Calculations on monoclinic La4Ir3 (C2/m, #12) with r2SCAN yield a number of 5d electrons per lanthanum atom in filled states of 2.1, a La 5d-band center vs. E_F (occupied states) of -2.44 eV, a number of 4f electrons per lanthanum atom in filled states of 0.2, a La 4f-band center vs. E_F (occupied states) of -2.26 eV, a number of 5d electrons per iridium atom in filled states of 8.0 and an Ir 5d-band center vs. E_F (occupied states) of -2.57 eV.
With r2SCAN+rVV10, we obtain for triclinic C15H14Br2O4 (P-1, #2) a number of 2p electrons per carbon atom in filled states of 2.7, a band center ε_2p − E_VBM of occupied C states of -5.45 eV, a number of 1s electrons per hydrogen atom in filled states of 0.7, a band center ε_1s − E_VBM of occupied H states of -5.43 eV, a number of 2p electrons per oxygen atom in filled states of 4.4 and a band center ε_2p − E_VBM of occupied O states of -4.40 eV.